First-principles data

Q: What does DFT-r2SCAN give for KCaTa2O6 in Fm-3m, #225?
A: The Hill-averaged Poisson ratio is 0.279, the polycrystalline longitudinal sound velocity is 7.111 km s⁻¹, the transverse elastic wave velocity in the polycrystal is 3.939 km s⁻¹ and the θ_D from the mean sound velocity is 559.1 K.

Task: estimate the DFT-PBEsol result for RhIn2 in Fm-3m, #225.
Answer: Hill-averaged Poisson ratio 0.367, polycrystalline longitudinal sound velocity 4.116 km s⁻¹, transverse elastic wave velocity in the polycrystal 1.884 km s⁻¹ and θ_D from the mean sound velocity 230.2 K

Task: estimate the DFT-PBEsol result for TiSiO4 in F-43m.
Answer: Hill-averaged Poisson ratio 0.396, polycrystalline longitudinal sound velocity 8.952 km s⁻¹, transverse elastic wave velocity in the polycrystal 3.710 km s⁻¹ and θ_D from the mean sound velocity 456.3 K

Q: What does BEEF-vdW give for ReMn2Ga in Fm-3m?
A: The Hill-averaged Poisson ratio is 0.312, the polycrystalline longitudinal sound velocity is 5.757 km s⁻¹, the transverse elastic wave velocity in the polycrystal is 3.007 km s⁻¹ and the θ_D from the mean sound velocity is 430.9 K.

Task: estimate the N12 result for Rh7Cd in Fm-3m, #225.
Answer: Hill-averaged Poisson ratio 0.285, polycrystalline longitudinal sound velocity 5.697 km s⁻¹, transverse elastic wave velocity in the polycrystal 3.122 km s⁻¹ and θ_D from the mean sound velocity 427.4 K

Q: What does DFT-PBEsol give for SnSiO4 in F-43m, #216?
A: The Hill-averaged Poisson ratio is 0.406, the polycrystalline longitudinal sound velocity is 7.318 km s⁻¹, the transverse elastic wave velocity in the polycrystal is 2.915 km s⁻¹ and the θ_D from the mean sound velocity is 348.9 K.

Q: What does DFT-PBEsol give for Cr6GaP in Pm-3, #200?
A: The Hill-averaged Poisson ratio is 0.257, the polycrystalline longitudinal sound velocity is 7.751 km s⁻¹, the transverse elastic wave velocity in the polycrystal is 4.431 km s⁻¹ and the θ_D from the mean sound velocity is 655.6 K.

Q: What does DFT-PBEsol give for NbGe2O6 in P-31m, #162?
A: The Hill-averaged Poisson ratio is 0.279, the polycrystalline longitudinal sound velocity is 8.081 km s⁻¹, the transverse elastic wave velocity in the polycrystal is 4.477 km s⁻¹ and the θ_D from the mean sound velocity is 685.2 K.